Computed values

zinc-blende SiGe
functional: PBE0@PBE
theoretical band gap: 1.70 eV
lab value: Si0.5Ge0.5 (alloy, amorphous): optical gap = 1.45 eV (film, hydrogenated a-Si,Ge:H, about 50 at.% Ge, glow discharge, Tauc plot)

Ba2 Br6 Mg1 (P3̄m1, #164)
functional: DFT-PBE
theoretical band gap: 2.68 eV

N2 Nb1 O1 Sc1 (Cmmm, #65), +2% uniaxial strain along [010]
functional: HSEsol
theoretical band gap: 2.21 eV

C5 Nb1 Ta2 Ti2 (R3m, #160), -3% uniaxial strain along [1-100]
functional: LAK
theoretical band gap: 0.00 eV

Li2MnF5 (C2/c), -1% uniaxial strain along [010]
functional: TPSS
remark: not the ground state
theoretical band gap: 1.11 eV

Al2 La1 Lu1 O6 (R32, #155)
functional: DFT-PBEsol
theoretical band gap: 4.75 eV

In1 N2 Sc1 (R3̄m, #166)
functional: DFT (LDA)
theoretical band gap: 1.77 eV

B5 In1 N5 P1 (P3m1, #156)
functional: r²SCAN+D3(BJ)
theoretical band gap: 0.00 eV

Si
functional: PBE+SOC
theoretical band gap: 0.59 eV
lab value: band gap = 1.12 eV (adamantine, 300 K)

O2 Se1 Sr1 Zr1 (P4/mmm, #123), on the lattice of SrZrO2S
functional: DFT-PBE
theoretical band gap: 1.84 eV

Al1 As2 Ga2 N1 (P3m1, #156)
functional: PBE+D3
theoretical band gap: 0.00 eV

Nb2 P3 Ta1 (Fdd2, #43), +1.5% biaxial strain in the (001) plane
functional: DFT-PBE
theoretical band gap: 0.00 eV